First-principles data

| formula | case | functional | Bader charge of Ru (ground state) [e] | Bader charge of Ru (with the core hole, counting its charge) [e] |
|---|---|---|---|---|
| Ru(0001) with a quarter monolayer of atomic oxygen adsorbed at hcp hollows in a (2×2) arrangement | surface Ru atom (bonded to 9 Ru, and to O of the adsorbate; 1.2 Å below the adsorbate-free surface's top heavy atom) beside intact adsorbed acetylacetone (enol), adsorption density 0.99 nm⁻² | r2SCAN on r2SCAN+rVV10 geometries | 0.17 | -0.12 |